| crystal | symmetry | functional | onset of direct absorption at 1 per μm [eV] | theoretical onset above band gap [eV] | onset of direct absorption at 10 per μm [eV] | direct absorption at 589 nm [per μm] | efficiency of an ideal solar cell 0.5 μm thick by direct absorption [%] |
|---|---|---|---|---|---|---|---|
| Rb2Zn(CO3)2 | C2/m | r2SCAN shifted to the HSE06 gap | 5.49 | 0.66 | 6.97 | 0.00 | 0.0 |
| PbZrO3 | R-3c | r2SCAN shifted to the HSE06 gap with spin–orbit coupling | 3.41 | 0.00 | 3.80 | 0.00 | 1.6 |
| Y2BiGaS6 | P21/m | r2SCAN+rVV10 shifted to the HSE06 gap | 2.85 | 0.07 | 3.61 | 0.00 | 5.5 |
| C5H9N2O8Y | C2221 | r2SCAN+rVV10 shifted to the HSE06 gap | 6.45 | 0.08 | 6.78 | 0.00 | 0.0 |
| CaMg5Cl12 | C2/m | r2SCAN+rVV10 shifted to the HSE06 gap | 6.95 | 0.11 | 7.60 | 0.00 | 0.0 |
| LaMgB5O10 | P21/c | r2SCAN shifted to the HSE06 gap | 7.86 | 0.07 | 8.24 | 0.00 | 0.0 |
| Na2Mn(PO4)F | P21/c | r2SCAN+U shifted to the HSE06 gap | 6.08 | 1.04 | 7.59 | 0.00 | 0.0 |
| CsZrF5 | P4/mmm | r2SCAN shifted to the HSE06 gap | 8.75 | 0.52 | 8.83 | 0.00 | 0.0 |
| K3Be2PaO6 | P-3m1 | r2SCAN shifted to the HSE06 gap | 5.19 | 0.71 | 5.37 | 0.00 | 0.0 |
| InOF | Pmmn | r2SCAN+rVV10 shifted to the HSE06 gap | 3.44 | 0.31 | 4.75 | 0.00 | 1.3 |
| PbMgNpO6 | P-31c | r2SCAN shifted to the HSE06 gap | 3.67 | 1.05 | 3.96 | 0.00 | 1.2 |
| Li2C2 | Immm | r2SCAN shifted to the HSE06 gap | 4.84 | 0.11 | 5.17 | 0.00 | 0.0 |
| Cs2BeHfS4 | Fddd | r2SCAN+rVV10 shifted to the HSE06 gap | 4.18 | 0.29 | 4.60 | 0.00 | 0.0 |
| C11H10O3N2S | Cm | r2SCAN+rVV10 shifted to the HSE06 gap | 5.21 | 0.05 | 5.22 | 0.00 | 0.0 |
| Ba3Rh(BO3)3 | R-3 | r2SCAN shifted to the HSE06 gap | 4.02 | 0.21 | 4.17 | 0.00 | 0.1 |
| SrO3 | Aea2 | r2SCAN shifted to the HSE06 gap | 5.00 | 0.52 | 5.69 | 0.00 | 0.0 |
| RbPaOCl4 | C2/m | r2SCAN+rVV10 shifted to the HSE06 gap | 4.70 | 0.20 | 4.94 | 0.00 | 0.0 |
| RbCeO(AsO4) | C2/c | r2SCAN shifted to the HSE06 gap | 4.36 | 0.41 | 4.54 | 0.00 | 0.0 |
| Ba2CaPd3O6 | Fmmm | r2SCAN shifted to the HSE06 gap | 3.37 | 0.31 | 4.03 | 0.00 | 2.1 |
| Na2FeGeS4 | I-4 | r2SCAN shifted to the HSE06 gap | 2.84 | 0.05 | 2.87 | 0.00 | 6.3 |
| C8H6Br4 | P-1 | r2SCAN+rVV10 shifted to the HSE06 gap | 4.31 | 0.11 | 4.40 | 0.00 | 0.0 |
| Li6Co2OF11 | P1 | r2SCAN+U shifted to the HSE06 gap | 3.21 | 0.09 | 3.85 | 0.00 | 1.8 |
| Li2Cr2O7·2H2O | Cc | r2SCAN shifted to the HSE06 gap | 4.31 | 0.02 | 4.39 | 0.00 | 0.0 |
| C18H18OSi | P21 | r2SCAN+rVV10 shifted to the HSE06 gap | 4.02 | 0.04 | 4.08 | 0.00 | 0.0 |